First-principles data

bare amorphous Al2O3, reaction Hf(MeCp)2Me(OMe) → Hf(MeCp)2(OMe)* + Me* (Hf(MeCp)2Me(OMe) = methoxo(methyl)bis(methylcyclopentadienyl)hafnium), 1.11 nm² cell, gas at 10 Pa by transition-state theory on ωB97M-V//r²SCAN+rVV10 (remark: r2SCAN+rVV10 missed its lab check on sticking probabilities; no saddle was found; one patch of a glass that a learned potential made; the adsorbed molecule has a nearly broken bond) → log10 of the forward rate per site in s⁻¹ at 250 °C, ignoring the reverse reaction 4.1
clean (110) facet of W, reaction HfCp2Cl2 → Hf(C5H5)2Cl* + Cl* (HfCp2Cl2 = dichlorobis(cyclopentadienyl)hafnium) at a full inhibitor layer of (dimethylamino)trimethylsilane (bound by SiMe3(NMe2) → SiC5H14N* + ½ H2; 2.0 per nm²), less one molecule per cell,, 1.48 nm² slab cell, gas phase at 10 Pa by transition-state theory on rev-vdW-DF2//r²SCAN+rVV10 (remark: not checked against measurements; with estimated vibrations) → log10 of the forward rate per site in s⁻¹ at 250 °C, ignoring the reverse reaction 4.1
pristine TiN(100), reaction CF3COOH → O2CCF3* + H* (with the H going to the surface's N), 1.16 nm² slab cell, gas phase at 10 Pa by transition-state theory on rev-vdW-DF2//r²SCAN+rVV10 (remark: this method missed its lab check on sticking probabilities; no saddle was found) → log10 of the forward rate per site in s⁻¹ at 250 °C, ignoring the reverse reaction 4.3
bare TiSi2(001) in the C54 phase, reaction MoO2Cl2 → MoOCl2* + O* at a full inhibitor layer of butanal (bound by butanal → C4H7O* + H*; 3.8 per nm²), 1.57 nm² slab cell, gas phase at 10 Pa by transition-state theory on rev-vdW-DF2//r²SCAN+rVV10 (remark: not checked against measurements; other bonds change too; the inhibitors move aside, over an unknown barrier; the slab has a lower form; with estimated vibrations) → log10 of the forward rate per site in s⁻¹ at 400 °C, ignoring the reverse reaction 4.2
amorphous SiO2 with 4.1 OH/nm², reaction O-H* + Mo(C6H6)2 → O-Mo(C6H6)(C6H6·H)*, 1.45 nm² slab cell, gas phase at 10 Pa by transition-state theory on r²SCAN+rVV10 (remark: this method missed its lab check on sticking probabilities; a lower path may exist; a structure isn't fully relaxed; one patch of a glass that a learned potential made; the slab has a lower form) → log10 of the forward rate per site in s⁻¹ at 250 °C, ignoring the reverse reaction -0.2
W native oxide, modeled as a-WO3 with 4.1 OH/nm², reaction pyridine → C5H5N(H)* (in which the surface's O-H bond parts, with what it took from the surface in brackets), 1.46 nm² slab cell, gas phase at 10 Pa by transition-state theory on rev-vdW-DF2//r²SCAN+rVV10 (remark: this method missed its lab check on sticking probabilities; no saddle was found; one patch of a glass that a learned potential made) → log10 of the forward rate per site in s⁻¹ at 250 °C, ignoring the reverse reaction 4.4
clean (110) facet of Mo, reaction MoO2Cl2 → MoO2Cl* + Cl* at a full inhibitor layer of C6H6 (bound by C6H6 → C6H5* + ½ H2; 2.6 per nm²), less one molecule per cell,, 1.54 nm² slab cell, gas phase at 10 Pa by transition-state theory on optB88-vdW//r²SCAN+rVV10 (remark: not checked against measurements; with estimated vibrations) → log10 of the forward rate per site in s⁻¹ at 400 °C, ignoring the reverse reaction 4.2
amorphous Ta2O5 with 4.7 OH per nm², reaction O-H* + Mo(C6H6)2 → O-Mo(C6H6)(C6H6·H)*, 1.27 nm² cell, gas at 10 Pa by transition-state theory on optB88-vdW//r²SCAN+rVV10 (remark: r2SCAN+rVV10 missed its lab check on sticking probabilities; a lower path may exist; a structure isn't fully relaxed; one patch of a glass that a learned potential made; the slab has a lower form) → log10 of the forward rate per site in s⁻¹ at 250 °C, ignoring the reverse reaction 0.0
clean silicon (100) surface with p(2×2) ordering of buckled dimers, reaction BCl3 → BCl2* + Cl*, 1.18 nm² slab cell, gas phase at 10 Pa by transition-state theory on optB88-vdW//r²SCAN+rVV10 (remark: r2SCAN+rVV10 missed its lab check on sticking probabilities; no saddle was found) → log10 of the forward rate per site in s⁻¹ at 250 °C, ignoring the reverse reaction 4.3
Cu2O(100) with 5.6 bridging OH per nm² (a model of copper's native oxide), reaction Mo(C6H6)2 → C12H11Mo* + H* (by C-H scission), 1.43 nm² cell, gas at 10 Pa by transition-state theory on optB88-vdW//r²SCAN+rVV10 (remark: r2SCAN+rVV10 missed its lab check on sticking probabilities; a lower path may exist; a structure isn't fully relaxed) → log10 of the forward rate per site in s⁻¹ at 250 °C, ignoring the reverse reaction -5.8